| Formula | Symmetry | Case | Method | Remark | Result |
|---|---|---|---|---|---|
| MgRh2ZnGa2 | P-3m1 | neutral Mg vacancy, 36-atom cell | DFT-r2SCAN | - | density of states within about 0.4 eV of the Fermi energy 0.398 states/eV per atom |
| Sn3Au8Ca3 | P-1, no. 2 | neutral O interstitial defect, 28-atom cell | DFT-PBEsol | - | density of states within about 0.4 eV of the Fermi energy 0.359 states/eV per atom |
| Cu2Ag | C2/m, no. 12 | neutral missing Cu atom (site 2 of 3), 36-atom cell | DFT-r2SCAN | - | density of states within about 0.4 eV of the Fermi energy 0.291 states/eV per atom |
| PdGaF6 | P-1 | neutral F vacancy (site 2 of 3), 32-atom cell | DFT-HSE06 | - | density of states within about 0.4 eV of the Fermi energy 0.299 states/eV per atom |
| B1 HfC | - | Gd-for-Hf substitution, 1 in 16 | DFT-PBEsol | - | density of states within about 0.4 eV of the Fermi energy 0.163 states/eV per atom; spin polarisation in the vicinity of the Fermi level 0.35 %; net spin magnetic moment per cell 6.883 Bohr magnetons; maximum atom-resolved spin moment 6.813 Bohr magnetons |
| Zr5HfN5 | C2/m, no. 12 | - | DFT-HSE06 | - | density of states within about 0.4 eV of the Fermi energy 0.317 states/eV per atom |
| Zn2Pd9Pt | P4/mmm, no. 123 | - | HISS | - | density of states within about 0.4 eV of the Fermi energy 0.675 states/eV per atom |
| EuRbSe2 | R-3m, no. 166 | - | DFT-PBEsol | - | density of states within about 0.4 eV of the Fermi energy 1.388 states/eV per atom; spin polarisation in the vicinity of the Fermi level 92.42 %; maximum atom-resolved spin moment 6.266 Bohr magnetons |
| InZr4Te8 | R-3m, no. 166 | neutral C interstitial defect, 26-atom cell | DFT-r2SCAN | - | density of states within about 0.4 eV of the Fermi energy 0.262 states/eV per atom |
| HfZnLaAs3 | P2_1/m, no. 11 | - | DFT-HSE06 | - | density of states within about 0.4 eV of the Fermi energy 0.088 states/eV per atom |
| CuCo3Nb2 | R-3m, no. 166 | neutral missing Co atom, 24-atom cell | HISS | doubtful: the cells may be in different spin or electronic states, so their differences needn't come from the stated change | density of states within about 0.4 eV of the Fermi energy 0.473 states/eV per atom; net spin magnetic moment per cell 28.67 Bohr magnetons |
| Al3Cu7Ru2 | P3m1, no. 156 | neutral missing Cu atom (next to 4 Al, 7 Cu and 3 Ru), 36-atom cell | DFT-PBEsol | - | density of states within about 0.4 eV of the Fermi energy 0.503 states/eV per atom |
| AgTlO2 | R-3m | Au substituting for Ag, 11.1% Au | DFT-HSE06 | - | density of states within about 0.4 eV of the Fermi energy 0.084 states/eV per atom |
| Ti3Hf4C2N5 | R3m, no. 160 | - | MS0 | - | density of states within about 0.4 eV of the Fermi energy 0.298 states/eV per atom |
| Ga4CuPt3Ca2 | P-4m2, no. 115 | Au-for-Cu substitution, 1 in 4 | r2SCAN+D3(BJ)-ATM | - | density of states within about 0.4 eV of the Fermi energy 0.446 states/eV per atom |
| Al5Ni2Co5 | C2, no. 5 | neutral Co-on-Ni antisite defect, 36-atom cell | DFT-HSE06 | doubtful: the cells may be in different spin or electronic states, so their differences needn't come from the stated change | density of states within about 0.4 eV of the Fermi energy 0.225 states/eV per atom; spin polarisation in the vicinity of the Fermi level -22.84 %; net spin magnetic moment per cell 27.8 Bohr magnetons; maximum atom-resolved spin moment 1.947 Bohr magnetons |
| Rh5Sr2Ge4 | Fmmm, no. 69 | - | DFT-HSE06 | - | density of states within about 0.4 eV of the Fermi energy 0.322 states/eV per atom |
| Cr3WNb4N4 | Amm2, no. 38 | neutral missing N atom (site 3 of 3), 24-atom cell | DFT-r2SCAN | - | density of states within about 0.4 eV of the Fermi energy 0.414 states/eV per atom |
| MoTaNb2 | Fm-3m, no. 225 | - | DFT (LDA) | - | density of states within about 0.4 eV of the Fermi energy 1.086 states/eV per atom |
| Sc5SbSe4 | C2/m, no. 12 | S-for-Se substitution (site 1 of 2), 1 in 12 | DFT-HSE06 | - | density of states within about 0.4 eV of the Fermi energy 0.415 states/eV per atom |
| CuAuCa2 | P4/mmm, no. 123 | - | HSEsol | - | density of states within about 0.4 eV of the Fermi energy 0.563 states/eV per atom |
| Pt2Ni3CuAl6 | Cm | Ga substituting for Pt (next to 8 Al, 1 Cu, 4 Ni and 1 Pt), 1 in 6 | SG4 | - | density of states within about 0.4 eV of the Fermi energy 0.282 states/eV per atom |
| Sn2Zn3CuPt | P6_3/mmc, no. 194 | Pb-for-Sn substitution, 1 in 12 | DFT-PBEsol | - | density of states within about 0.4 eV of the Fermi energy 0.271 states/eV per atom |
| Al7Ag | Fm-3m, no. 225 | Zn-for-Al substitution (next to 2 Ag and 10 Al), 1 in 28 | DFT-r2SCAN | - | density of states within about 0.4 eV of the Fermi energy 0.343 states/eV per atom |
| MgCeSn2 | I-42m | - | DFT-r2SCAN | - | density of states within about 0.4 eV of the Fermi energy 1.153 states/eV per atom; spin polarisation in the vicinity of the Fermi level 75.03 %; maximum atom-resolved spin moment 0.904 Bohr magnetons |
| Pt5Rh4 | I4/mmm, no. 139 | - | DFT-PBEsol | - | density of states within about 0.4 eV of the Fermi energy 1.591 states/eV per atom; polycrystalline shear modulus in the Voigt-Reuss-Hill approximation 119.7 GPa; VRH Young's modulus 316.1 GPa; second-order elastic constant C11 462.7 GPa; second-order elastic constant C12 184.8 GPa; second-order elastic constant C13 230.7 GPa |
| Ni3AuBi8 | R-3 | - | SG4 | - | density of states within about 0.4 eV of the Fermi energy 0.503 states/eV per atom |
| ZnPdPtSc | I-4m2, no. 119 | neutral missing Sc atom, 32-atom cell | DFT-r2SCAN | - | density of states within about 0.4 eV of the Fermi energy 0.323 states/eV per atom |
| Rh2Ga2Ge | P-3m1 | - | DFT-PBEsol | - | density of states within about 0.4 eV of the Fermi energy 0.516 states/eV per atom |
| RhNb | P4/mmm, no. 123 | - | optB88-vdW | - | density of states within about 0.4 eV of the Fermi energy 0.853 states/eV per atom |
| W3Ta4 | I4/mmm, no. 139 | neutral W-on-Ta antisite defect (next to 9 Ta and 5 W), 35-atom cell | DFT-HSE06 | - | density of states within about 0.4 eV of the Fermi energy 0.673 states/eV per atom |
| Ti4Ru5Al | P4/mmm | Hf substituting for Ti (14-fold site), 25% Hf | DFT (LDA) | - | density of states within about 0.4 eV of the Fermi energy 0.302 states/eV per atom |